We ran HSE06 ΔSCF on r2SCAN geometries on a Zn atom (neighbours O at 1.88, 1.93, 1.95 and 2.12 Å; nearest metal Zn at 2.90 Å) in amorphous In-Ga-Zn-O (In:Ga:Zn = 2:2:1) (defect-free, quenched sample 2) (remark: not checked against measurements; a learned potential made the glass) and found that its zinc 2p core-level binding energy minus its mean value in the film without defects is -0.28 eV.